{"formula": "amorphous In2O3", "case": "O atom (bonded to 4 In; 3.29 Å from the defect) at an O vacancy with one H 2.8 Å away (charge -1; as H on metal; the missing O was bonded to 4 In; the metals nearest to the vacant site are In at 1.8 Å, In at 2.1 Å, In at 2.1 Å, In at 2.6 Å and In at 3.7 Å)", "xc": "HSE06 on r2SCAN geometries", "remark": "such values missed their lab check; a learned potential made the glass; it may ionize in a larger cell; metals trap two of the electrons, and in HSE06 such forms are almost never as stable as charge +1; the sign means little, as η is near 1", "nuclear quadrupole coupling constant C_Q of ¹⁷O [MHz]": 2.69}
{"formula": "GaN(10-10), with one OH on each top Ga and one H on each top N, after adsorbing 8.1 HF per nm²", "case": "0.99 nm² cell", "xc": "HSE06//r2SCAN+rVV10", "remark": "a rebuilt layer, which a real surface needn't reach", "surface-modification-induced change in vacuum level relative to the electrostatic potential at the slab center [eV]": -1.21}
{"formula": "amorphous oxide of In and Ga in the atomic ratio 3:1", "case": "In atom (bonded to 5 O; 2.86 Å from the defect) at interstitial H (charge -1; as a hydroxyl; nearest metals Ga at 2.4 Å, In at 2.6 Å, In at 2.7 Å, In at 2.8 Å and In at 2.9 Å)", "xc": "r2SCAN", "remark": "such values missed their lab check, which had only other elements; a learned potential made the glass; metals trap two of the electrons, and in HSE06 such forms are almost never as stable as charge +1; includes a lasting rearrangement of the glass", "¹¹⁵In quadrupolar coupling constant C_Q [MHz]": 385, "asymmetry parameter η of the electric field gradient tensor": 0.65}
{"formula": "amorphous oxide of Ga and Zn in the atomic ratio 2:1", "case": "O atom (bonded to 3 Ga; 3.09 Å from the defect) at interstitial H (charge +1; as a hydroxyl; nearest metals Ga at 2.4 Å, Zn at 2.5 Å, Ga at 2.6 Å, Ga at 3.0 Å and Ga at 3.1 Å)", "xc": "r2SCAN", "remark": "not checked against measurements; a learned potential made the glass; without the cell's charged background, about 0.2 eV higher per unit of positive charge; with the core hole its sign may differ", "O 1s binding energy shift in the initial-state approximation, relative to the O mean in the pristine film [eV]": 0.41, "initial-state O 1s core-level binding energy shift relative to the same atom in the defect-free structure [eV]": -0.01}
{"formula": "amorphous SiO2 surface with an OH density of 4.1 nm⁻²", "case": "reaction O-H* + O-NbF4* → (O)2NbF3* + HF (later ligand exchange; following O-H* + NbF5 → O-NbF4* + HF; the grafted Nb is bonded to one O and one OH of the surface), surface supercell of 1.45 nm²", "xc": "r2SCAN+rVV10", "remark": "one patch of a glass that a learned potential made; the saddle may be that of another motion", "ZPE correction to the barrier [eV]": -0.04}
{"formula": "ordered Sc0.125Al0.875N", "sg": "Cm", "case": "aluminum-site potassium (K_Al), ordered-alloy cell, site 2a, N coordination number 4, mean interatomic distance to these N atoms 1.91 Å", "xc": "DD-RSH-CAM", "remark": "a lower state may be missing; a further charge may be stable", "lowest stable charge state [e]": -2}
{"formula": "rock-salt CaO with 2 Be for Ca in 16 formula units", "case": "one quasi-random cell, stress-free, space group P-1, pseudocubic axes a ≤ b ≤ c, single domain at 0 K and fixed strain", "xc": "PBEsol", "remark": "the same calculation in r2SCAN+rVV10 missed its lab check", "mean static relative permittivity": 13.5, "εs along a": 13.4, "b-axis static k value": 13.2, "static k value in the c direction": 13.9}
{"formula": "the gas-phase silylation MoI4 + SiH2Cl2 → Mo(SiHCl2)I3 + HI", "xc": "transition-state theory with Eckart tunneling on PBE0-D3(BJ)//ωB97X-D3(BJ) (ωB97X-V for some structures)", "remark": "not checked against measurements", "log10 k_HPL at 100 °C (k in cm³/molecule/s)": -27.5, "log10 k_HPL at 200 °C (k in cm³/molecule/s)": -24.7, "log10 k_HPL at 300 °C (k in cm³/molecule/s)": -22.9, "log10 k_HPL at 400 °C (k in cm³/molecule/s)": -21.5}
{"formula": "monoclinic ZrO2", "sg": "P21/c", "case": "C on O's site, threefold O site, charge -2, no free-carrier scattering, averaged over directions", "xc": "PBEsol (partly with r2SCAN force constants) + T-matrix and Boltzmann transport", "remark": "the same calculation in r2SCAN missed its lab check on dopants that give free carriers; the defect's scattering is probably a little low; the host's anharmonic force constants fit less well than usual", "critical defect concentration for a 10% drop in κL at room temperature [cm^-3]": 7.5e+19}
{"formula": "gaseous MgEt(NH2)", "case": "name: amido(ethyl)magnesium", "xc": "binary-encounter-Bethe (BEB) theory on G0W0 levels//ωB97X-D3(BJ)", "remark": "not checked against measurements", "Maxwell-averaged electron ionisation rate coefficient ⟨σv⟩ at Te = 2 eV [m³/s]": 5.9e-16, "Maxwell-averaged electron ionisation rate coefficient ⟨σv⟩ at Te = 3 eV [m³/s]": 4e-15, "Maxwell-averaged electron ionisation rate coefficient ⟨σv⟩ at Te = 5 eV [m³/s]": 2.2e-14, "Maxwell-averaged electron ionisation rate coefficient ⟨σv⟩ at Te = 10 eV [m³/s]": 1e-13}
{"formula": "AlCu3", "sg": "Pmmn", "case": "free-standing [100] NW (diameter 0.63 nm), 11 atoms per axial period (Al3Cu8), b longer than a, at 300 K, conduction along the wire axis", "xc": "r2SCAN", "remark": "not checked against measurements", "ballistic conductance at -0.2 eV relative to the Fermi level [G₀]": 3.95, "ballistic conductance at -0.1 eV relative to the Fermi level [G₀]": 3.95, "ballistic conductance at +0.1 eV relative to the Fermi level [G₀]": 4.92, "ballistic conductance at +0.2 eV relative to the Fermi level [G₀]": 4.46}
{"formula": "rutile SnO2", "sg": "P42/mnm", "case": "interstitial N, in the lowest form on its migration path", "xc": "PBEsol", "remark": "a rival form or path lies close; not checked against measurements", "defect relaxation volume in charge state +1 at EF = E_VBM [Å^3]": 9.1, "trace of the relaxation volume tensor for q = +1, EF at the CBM [Å^3]": 17.7}
{"formula": "solution-phase Si-Si bond oxidation of SiF3-SiH2F (Si cluster model, oxidizer: H2O2, solvent: water)", "case": "with 3 extra water molecules treated explicitly, 1 mol L⁻¹ etchant, oxidation via a multistep mechanism", "xc": "ωB97M-V/SMD//B3LYP-D4", "remark": "this method missed its lab check", "G_rel of the reactant complex (RC) at 25 °C, with the infinitely separated reactants set to zero [kJ/mol]": 12.0, "first transition-state free energy referenced to the reactants at infinite separation (silicon–oxygen bond formation, 25 °C) [kJ/mol]": 19.8, "IM1 Gibbs energy minus the sum of the isolated reactant Gibbs energies (bond unbroken, T = 25 °C) [kJ/mol]": 8.6, "Gibbs free energy change from the isolated reactants to the second transition state (hydrogen transfer) at 25 °C [kJ/mol]": 14.2, "relative free energy of the second intermediate (reference: separated reactants), bond not yet broken, 25 °C [kJ/mol]": 13.4, "Gibbs energy of the third transition state relative to the separated reactants (2 Si-O bonds form, Si-Si breaks, O-O breaks and H transfer, 25 °C) [kJ/mol]": 39.2}
{"formula": "H-passivated Si(100)-2×1 surface with H–Si–Si–H dimers", "case": "ordered monolayer of the alkene C9H10 (Si-H* + R-CH=CH2 → Si-CH2CH2R*, R = benzyl), grafting density 3.38 molecules/nm², 2 per simulation cell", "xc": "optB88-vdW on rev-vdW-DF2 geometries", "remark": "this kind of calculation missed its lab check; such changes were mostly too negative", "work function shift ΔΦ on coating (vacuum-level step, excluding band bending) [eV]": -0.55}
{"formula": "otherwise adsorbate-free GaSb(110) surface", "case": "reaction Al(CH3)2* → AlCH3* + CH3* (decomposition of an adsorbed fragment; the group's CH3 moves to a surface Ga atom that is bonded to its site, and its Al atom bonds to a surface Ga atom that is bonded to its site) at two bonded surface atoms (Ga-CH3 and Sb-Al(CH3)2), surface supercell of 1.58 nm²", "xc": "transition-state theory on RPBE//r2SCAN+rVV10", "remark": "r2SCAN+rVV10 missed its lab check on barriers; the surface rearranged as it relaxed", "base-10 logarithm of the rate constant (s⁻¹) at 400 °C, with the start of the path as the reference state": 7.3, "base-10 logarithm of the rate constant (s⁻¹) at 550 °C, with the start of the path as the reference state": 8.2, "base-10 logarithm of the rate constant (s⁻¹) at 700 °C, with the start of the path as the reference state": 8.8}
{"formula": "ordered Mg0.5Zn0.5O", "sg": "Pmc21", "case": "magnesium-site tungsten (W_Mg), ordered alloy, under the most favorable growth conditions for the defect, Δμ_W = -0.14 eV and Δμ_Mg = -2.66 eV relative to the elemental phases", "xc": "r2SCAN with HSE06 band edges", "remark": "the host itself is unstable; the chemical potentials are unsure; an unsure finite-size correction; not checked against measurements", "defect formation energy of the +4 charge state for EF at the valence band edge [eV]": -6.25, "defect formation energy of the +3 charge state for EF at the valence band edge [eV]": -4.97}
{"formula": "P42/nmc-phase ZrO2 whose cation sites are 6.25% K and whose O sites are 4.69% vacant, the vacancies compensating the dopant", "case": "fully relaxed, single Zr30K2O61 SQS", "xc": "r2SCAN+rVV10", "remark": "not checked against measurements; the tetragonal cell is distorted, and is tetragonal only on average; nearer to cubic than to tetragonal", "smallest pseudocubic lattice constant [Å]": 5.133, "intermediate pseudocubic lattice parameter [Å]": 5.133, "longest pseudocubic lattice constant [Å]": 5.160}
{"formula": "orthorhombic (Pca2_1) Hf0.5Zr0.5O2(001) ferroelectric capacitor with Ti-terminated TiN(111) electrodes at zero bias", "case": "8 cation planes, ordered alloy model, TiN in the rock-salt structure strained to fit the film, abrupt interfaces with a single polar domain, P counted from cubic fluorite, top-interface first electrode plane with its metal swapped for Nb, polarized away from the top interface", "xc": "PBEsol with a finer k-mesh on r2SCAN+rVV10 geometries", "remark": "the same calculation in HSE06 missed its lab check; the film became distorted at an interface", "electron Schottky barrier height with polarization pointing away from the interface [eV]": 0.84, "conduction-band offset from the electrode Fermi level (P toward the interface) [eV]": 0.32, "hole injection barrier at the electrode from which the polarization points away [eV]": 3.17, "hole barrier Φh at the interface with positive bound polarization charge [eV]": 3.69}
{"formula": "AlN", "case": "aluminum-site titanium (Ti_Al), net magnetization 1 μB (q = 0), 2 μB (q = -1)", "xc": "HSE06", "remark": "such values missed their lab check", "emission FWHM at 0 K for hole capture in charge state -1 [eV]": 0.57}
{"formula": "AlH(Me-amd) on Al/Ru-terminated RuAl(110)", "case": "Me-amd: N,N'-dimethylacetamidinate", "xc": "r2SCAN+rVV10//rev-vdW-DF2", "remark": "the same calculation in rev-vdW-DF2 missed its lab check; the slab's lower magnetic state isn't used", "formation energy w.r.t. Al(s) + CH4(g) + NH3(g) + H2(g) [eV]": 1.18}
{"formula": "O monovacancy near the interface of ZnO(11-20) capped with amorphous Al2O3", "case": "within a-Al2O3, 5.3 Å beyond interface 2, first shell of 3 Al", "xc": "HSE06", "remark": "one site in one model; one charge is only metastable; a nearby site is lower; a lower state of another sort isn't counted; not converged with the cell's size; a lower structure may be missing; this method missed its lab check", "+2/+1 CTL relative to the ZnO VBM [eV]": 4.48, "(+2/+1) charge transition level below the CBM of ZnO [eV]": -1.95, "+2/+1 trap level above the valence band edge of amorphous Al2O3 [eV]": 4.73, "EC − Et (+2/+1, a-Al2O3) [eV]": 0.70, "+2/0 CTL relative to the ZnO VBM [eV]": 3.49, "(+2/0) charge transition level below the CBM of ZnO [eV]": -0.96}
{"formula": "the gas-phase ligand exchange ReF6 + SiH3N(CH3)2 → Re(N(CH3)2)F5 + SiH3F", "xc": "ωB97X-D3(BJ)", "Re-N bond length in the first product (bond formed by the reaction) [Å]": 1.89, "MBO(Re–N) for the new bond in the first product": 1.39, "first product's Hirshfeld charge on rhenium [e]": 0.80, "new Si–F bond length in the second product [Å]": 1.61, "MBO of the newly formed Si–F bond in product 2": 1.06, "q(Si) (Hirshfeld, second product) [e]": 0.43}
{"formula": "the reaction Rh(EtCp)(cod)* → Rh(cyclo[C(CHCH3)CHCHCHCH])(cod)* + H* on Rh(211) precovered with 11.2 H per nm²", "case": "1.78 nm² cell, cod: 1,5-cyclooctadiene", "xc": "optB88-vdW//rev-vdW-DF2", "remark": "the same calculation in rev-vdW-DF2 missed its lab check on clean surfaces' barriers", "transition-state energy referenced to the vapor-phase reactant [eV]": -1.53, "transition-state energy relative to that on the clean surface, both referenced to the gas phase [eV]": 1.05}
{"formula": "reaction Mo((CH3)3CN)2(N(CH3)2)2* → Mo((CH3)3CN)2(CH3NCH2)(N(CH3)2)* + H* on Mo(110) precovered with 4.6 CN per nm²", "case": "A = 1.75 nm²", "xc": "rev-vdW-DF2", "remark": "this method missed its lab check on clean surfaces' barriers; the surface itself rearranges; the layer rearranges into a higher form than its reference, and a lower one may exist; the clean surface's cell may differ in width", "transition-state energy relative to that on the clean surface, both referenced to the gas phase [eV]": 2.58}
{"formula": "hafnon (HfO4Si)", "case": "phosphorus–silicon complex (P_Si–Si_Hf), charge -1, atom: P with 4 O at 1.50 to 1.56 Å, part of the defect", "xc": "HSE06 ΔSCF on r2SCAN geometries", "remark": "such values missed their lab check, which had only other elements", "P 2p core-level binding energy shift relative to substitutional P on the Si site in charge state +1 [eV]": -1.11}
{"formula": "SiH2Cl2* dissociation into SiHCl2* and H* on Si-terminated TaSi2(10-12) with 7.9 preadsorbed Br atoms per nm²", "case": "A = 1.53 nm²", "xc": "harmonic transition-state theory on rev-vdW-DF2", "remark": "this method missed its lab check on clean surfaces' barriers; the layer has a lower arrangement that the search missed; the surface itself rearranges; the layer rearranges into a higher form than its reference, and a lower one may exist; may include a further rebuilding of the surface; the barrier may be far too high, as the top wasn't joined to the reactant; no saddle, as the path falls straight to the products", "log10 of the reactive sticking coefficient at 300 °C, neglecting site blocking by the layer": -15.9}
{"formula": "ordered Hf0.5Zr0.5O2", "sg": "Pc", "case": "gallium–tungsten complex (Ga_Hf–W_Hf), polar orthorhombic phase, Hf and Zr in alternate (001) planes, charge 0, spin 1/2, about C1 symmetry, nucleus: Ga with 6 O at 1.93 to 2.25 Å, part of the defect, 3.71 Å from the atom with the most spin", "xc": "r2SCAN on HSE06 geometries", "CQ(⁶⁹Ga) [MHz]": 9.23, "integrated spin magnetization in the atom's Voronoi volume [electrons]": 0.000}
{"formula": "substitutional Co on Al sites at the IrAl(110)/O-terminated α-quartz SiO2(0001) coincidence interface", "case": "substitutional on Al (0.9 Å from the interface plane, one solute per 1.27 nm²), 10:6 commensurate cells, misorientation 0°, SiO2 strains 1.4% and -0.6%", "xc": "r2SCAN", "remark": "not checked against measurements; an idealized interface, with no sites tried inside the SiO2; the partner has distorted; the host has moments that may be an artifact", "energy of the segregated solute minus that of the solute on a substitutional site in bulk IrAl [eV]": 1.14}
{"formula": "gas-phase ion-pair formation e⁻ + Ge(NHMe)(NEtMe) → Ge(NEtMe)⁻ + NHMe⁺ (rearranged) + e⁻", "xc": "CCSD(T)//ωB97X-D3(BJ)", "remark": "not checked against measurements; a ground state's spin is unsure", "Eth (thermochemical, 0 K) [eV]": 8.95}
{"formula": "HfSi2", "sg": "Cmcm", "case": "C49 structure, axes c < a < b, in tension along [100], other stresses relaxed", "xc": "r2SCAN", "transverse strain perpendicular to the loading direction and to [010] at 1% tensile strain [%]": -0.2, "transverse strain perpendicular to the loading direction and to [010] at 2.5% tensile strain [%]": -0.6, "transverse strain perpendicular to the loading direction and to [010] at 5% tensile strain [%]": -1.2, "transverse strain perpendicular to the loading direction and to [010] at 7.5% tensile strain [%]": -1.9, "transverse strain perpendicular to the loading direction and to [010] at 10% tensile strain [%]": -2.5}
{"formula": "amorphous In-Ga-Zn oxide (In:Ga:Zn = 2:1:2)", "case": "O atom (bonded to 2 Ga and 1 Zn at 1.84 to 1.93 Å), defect-free, quenched sample 6", "xc": "HSE06 on r2SCAN geometries", "remark": "such values missed their lab check; a learned potential made the glass", "nuclear quadrupole coupling constant C_Q of ¹⁷O [MHz]": 4.90}
{"formula": "Sb_n cluster (n = 6) adsorbed on a 1T-phase HfS2 monolayer", "case": "before reaction with the surface", "xc": "PBEsol", "remark": "the same calculation in r2SCAN+rVV10 missed its lab check; the flat form isn't level", "energy difference between heaped or upright and flat-lying structures (former minus latter) [eV]": -1.44}